Calculated properties

Within r²SCAN, the neutral O vacancy (V_O) (next to 4 Cu) in Ag3Cu5O4 (silver copper oxide) (space group Cm, no. 8) (supercell size: 24 atoms, reference: pure elements) (remark: doubtful: it includes the strain energy of another functional's geometry) is found to have a formation energy of 2.65 eV.
Within GGA-PBE, Zn4Se2STe (space group Pmm2) is found to have a volume of 24.0 Å³ per atom.